Simulation summary

ordered Na₀.₅Li₂.₅P (space group No. 156), biaxially strained by -1% in the (0001) plane | PBEsol | static relative permittivity 12
ordered Mg₀.₅Zn₀.₅O (space group No. 160), (0001) biaxial strain, ε_∥ = +2.4%, ε_⊥ = 0 | PBEsol | ΔE vs. the undeformed cell 12.33 meV atom⁻¹ | average of the two in-plane principal stresses (tension taken as positive) 6.899 GPa
Pt₃TeS₂Se₃, freestanding sheet, biaxial in-plane strain ε = -2% | PBEsol | ionisation energy 5.5 eV
Rh2Bi (space group Fm-3m) | vdW-DF-cx | E_form 0.3 eV per atom
EuSnN₂ (space group No. 156), (0001) biaxial strain, ε_∥ = +1.6%, ε_⊥ = 0 | PBE | average nearest-neighbor distance ⟨d_NN⟩ 2.190 angstrom | minimum distance from N to its nearest neighbors 2.065 angstrom | longest N–X distance (X = first-shell neighbor) 2.543 angstrom
Al₂PbSnO₆ (space group No. 25) | SevenNet-l3i5 (machine-learned potential) | volume per atom 18 Å3/atom
1T-titanium diselenide, biaxially strained by +1% in the (0001) plane | LDA | D(E) averaged from about 0.2 eV below to about 0.2 eV above E_F 0.325 states/eV per atom | mean magnitude of the group velocity on the Fermi surface 4.038 10⁵ m/s | ΔE vs. the undeformed cell 1.733 meV atom⁻¹ | average of the two in-plane principal stresses (tension taken as positive) 1.470 GPa
copper monoselenide (CuSe) (space group No. 63), biaxially strained by -0.8% in the (001) plane | PBEsol | longest Se–X distance (X = first-shell neighbor) 2.447 angstrom
Nb₂CoB₂ (space group No. 128) | PBE | volume per atom 11 Å3/atom
BaCuP (space group P63/mmc), +1% uniaxial strain along [0001], other dimensions held | vdW-DF | D(E) averaged from about 0.2 eV below to about 0.2 eV above E_F 0.077 states/eV per atom | ΔE vs. the undeformed cell 0.805 meV atom⁻¹ | applied uniaxial stress (σ > 0 for tension) 0.848 GPa
SnSi4Ge11 (space group Pm) | HSE06 | calculated minimum direct band gap 0.664 eV
TiTaAl₆ (space group No. 65) | rev-vdW-DF2 (remark: doubtful: it includes the strain energy of another functional's geometry) | E_form -0.4 eV per atom